Simulation summary

Within HSE06 on r2SCAN geometries, an O atom (bonded to 1 In, 1 Ga and 1 Zn at 1.84 to 2.14 Å) in a-InGaZnO4 model prepared by cooling at 270 K/ps (defect-free, melt-quenched sample 4) (remark: such values missed their lab check; a learned potential made the glass) is found to have a quadrupole coupling C_Q of ¹⁷O of 4.30 MHz.